At the HSE06 level, a pair made of a vacant C site and a N atom occupying a C lattice site in 4H-silicon carbide (4H polytype, charge 0, spin 1/2, on the hexagonal site of C and the quasi-cubic site of C, about Cs symmetry, nucleus: Si with 4 C at 1.87 to 1.90 Å, 3.06 Å from the atom with the most spin, mean of 2 alike) (remark: rough, as it's sensitive to the k-mesh; the isotropic part lacks core polarization) shows a ²⁹Si principal hyperfine coupling constant (smallest in magnitude) of -2.74 MHz, a ²⁹Si principal hyperfine coupling constant (intermediate in magnitude) of -3.13 MHz and a largest-magnitude principal value of the ²⁹Si hyperfine tensor of -10.3 MHz.
According to binary-encounter-Bethe (BEB) theory on Hartree-Fock orbitals with an ωB97M-V threshold, gaseous FeCpH (name: (cyclopentadienyl)hydridoiron) (remark: not checked against measurements; Hartree-Fock's electronic state may differ from DFT's) has a total electron-impact ionization cross section Q<sub>ion</sub>(70 eV) of 14.0 Å², a total electron-impact ionization cross section Q<sub>ion</sub>(100 eV) of 13.7 Å², a total electron-impact ionization cross section Q<sub>ion</sub>(200 eV) of 11.1 Å², a total electron-impact ionization cross section Q<sub>ion</sub>(500 eV) of 6.73 Å² and a total electron-impact ionization cross section Q<sub>ion</sub>(1000 eV) of 4.15 Å².
According to r2SCAN+rVV10, the ZrB<sub>2</sub>/o-Hf<sub>0.5</sub>Zr<sub>0.5</sub>O<sub>2</sub>/ZrB<sub>2</sub> stack in short circuit ((001)-oriented Pca2_1 film, B-terminated (0001) electrodes) (8 cation planes thick, ordered alloy, AlB2-type ZrB2 strained to fit the film, abrupt single-domain model, polarization counted from cubic fluorite, at the interface that the polarization points toward) (remark: not checked against measurements; the film reconstructed here) has an areal density of Zr(film)–B(electrode) contacts of 16.4 per nm², a closest Zr(film)···B(electrode) contact of 2.45 angstrom, a mean interfacial bond length between film Zr and electrode B of 2.70 angstrom, an areal density of Hf(film)–Zr(electrode) contacts of 3.8 per nm², a closest Hf(film)···Zr(electrode) contact of 3.78 angstrom and a mean interfacial bond length between film Hf and electrode Zr of 4.01 angstrom.
At the HSE06 on r2SCAN geometries level, an O atom (bonded to 1 In, 1 Ga and 1 Zn; 3.26 Å from the defect) at interstitial H (charge -1; as H on metal; nearest metals Zn at 1.7 Å, Zn at 2.1 Å, Ga at 2.5 Å, In at 3.2 Å and Zn at 3.4 Å) in amorphous In-Ga-Zn-O (In:Ga:Zn = 1:3:2) (remark: such values missed their lab check; a learned potential made the glass; usually not the lowest form at this charge) shows an oxygen-17 quadrupolar coupling C_Q of 6.02 MHz.
According to r²SCAN, an O atom (bonded to 3 In; to 4 In without the defect; 2.58 Å from the defect) at an O vacancy holding one H (charge -1; as H on metal; the missing O was bonded to 3 In and 1 Ga; nearest metals Zn at 1.4 Å, In at 1.8 Å, In at 2.3 Å, Ga at 3.0 Å and Ga at 3.5 Å) in low-density non-crystalline InGaZnO<sub>4</sub> (mass density 5.53 g/cm³) (remark: not checked against measurements; a learned potential made the glass; metals trap two of the electrons, and in HSE06 such forms are almost never as stable as charge +1; includes a lasting rearrangement of the glass; without the cell's charged background, about 0.2 eV higher per unit of positive charge; with the core hole its sign may differ) has an initial-state contribution to the O 1s binding energy shift from the average over O atoms in the defect-free film of 0.12 eV and an initial-state contribution to the O 1s binding energy shift, referenced to the same atom with no defect present of 0.28 eV.
According to PBEsol ΔSCF on r2SCAN+rVV10 geometries, an F atom (bonded to W) of intact adsorbed WF6 on am-HfO<sub>2</sub> with a surface OH concentration of 6.7 per nm² (adsorption density 0.84 nm⁻²) (remark: its lab check passed, but had no case like this; one small patch, and a learned potential made the glass; partly dissociated, with a bond stretched by over 18%; a bond of the surface opens) has a F 1s BE (vs. E<sub>vac</sub> of the adsorbate-free surface, one-point calibration to experiment) of 689.09 eV.
According to transition-state theory on rev-vdW-DF2//r2SCAN+rVV10, (3-aminopropyl)triethoxysilane adsorbed on clean W(110) (supercell area 1.13 nm², p<sub>gas</sub> = 10 Pa) (remark: this method missed its lab check on desorption) has a lg θ<sub>eq</sub> for molecular adsorption at 250 °C, with no reactions considered of 0.0.
At the scalar-relativistic r2SCAN level, an isolated pair of neutral Br and Tc atoms (lowest electronic state found, classical scattering by the repulsive part of the potential, by centre-of-mass energy) (remark: not checked against measurements) shows a diffusion cross section at 100 eV of 4.63 Å², a diffusion cross section at 300 eV of 2.95 Å², a diffusion cross section at 1000 eV of 1.59 Å² and a diffusion cross section at 3000 eV of 0.836 Å².